| compound | space group | method | result | lab value |
|---|---|---|---|---|
| Mg3Rh4Al | Im-3m | DFT (r2SCAN) | density 7.46 g/cm³; energy above competing phases 6 meV/atom; cohesive energy 4.49 eV/atom; states at Fermi level 0.37 per eV per atom | - |
| trigonal Hf-Ta-Fe compound HfTaFe4 | P-3m1 | DFT (r2SCAN) | density 11.57 g/cm³; energy above competing phases 13 meV/atom; cohesive energy 5.66 eV/atom; states at Fermi level 0.70 per eV per atom | - |
| orthorhombic HfCrSi (hafnium chromium silicide) | Pnma | DFT (LDA) | density 9.96 g/cm³; energy above competing phases 34 meV/atom; states at Fermi level 0.58 per eV per atom | - |
| hexagonal Hf2CSb | P63/mmc | DFT (r2SCAN) | density 11.75 g/cm³; cohesive energy 6.55 eV/atom; states at Fermi level 0.428 per eV per atom | - |
| monoclinic La-Cu-In compound LaCu2In2 | C2/m | r2SCAN+rVV10 | density 7.73 g/cm³; energy above competing phases 31 meV/atom; cohesive energy 3.94 eV/atom; states at Fermi level 0.52 per eV per atom | - |
| Sr2CuGa | Amm2 | DFT (r2SCAN) | density 4.31 g/cm³; energy above competing phases 48 meV/atom; cohesive energy 2.83 eV/atom; states at Fermi level 0.67 per eV per atom | - |
| SrZnSb2 | Pnma | r2SCAN+rVV10 | density 5.96 g/cm³; energy above competing phases -13 meV/atom; cohesive energy 3.00 eV/atom; states at Fermi level 0.05 per eV per atom | - |
| tetragonal Tb-Cu-Al compound TbCu4Al8 | I4/mmm | DFT (r2SCAN) | density 5.37 g/cm³; energy above competing phases -8 meV/atom; states at Fermi level 0.25 per eV per atom | - |
| Cr2Mg3Si3O12 garnet | - | DFT (r2SCAN) | density 3.85 g/cm³; energy above competing phases 51 meV/atom; cohesive energy 5.87 eV/atom | density = 3.86 g/cm³ (knorringite) |
| cubic Gd4Si3 (gadolinium silicide) | I-43d | DFT (r2SCAN) | density 6.78 g/cm³; energy above competing phases 60 meV/atom; cohesive energy 5.04 eV/atom; states at Fermi level 0.07 per eV per atom | - |
| ScAlCO | P63mc | optB86b-vdW | density 3.57 g/cm³; energy above competing phases -32 meV/atom | - |
| monoclinic Hg4GeS6 | Cc | DFT (r2SCAN) | density 6.64 g/cm³; energy above competing phases 23 meV/atom; cohesive energy 2.38 eV/atom | density = 6.9 g/cm³ (low-temperature monoclinic) |
| TlCu4Se3 | P4/mmm | DFT (r2SCAN) | density 7.45 g/cm³; energy above competing phases 18 meV/atom; cohesive energy 3.40 eV/atom; states at Fermi level 0.35 per eV per atom | - |
| BaAg2SiSe4 | I222 | DFT (r2SCAN) | density 5.46 g/cm³; energy above competing phases -17 meV/atom; cohesive energy 3.75 eV/atom | BaAg2SiSe4 (tetragonal, I-42m): density = 5.631 g/cm³ (calculated from X-ray cell) |
| monoclinic SnFeLaCaO6 | Pc | r2SCAN+U | density 6.01 g/cm³; energy above competing phases 30 meV/atom | - |
| Zr3NbC | C2/m | DFT (r2SCAN) | density 6.77 g/cm³; energy above competing phases 109 meV/atom; cohesive energy 6.56 eV/atom; states at Fermi level 0.58 per eV per atom | - |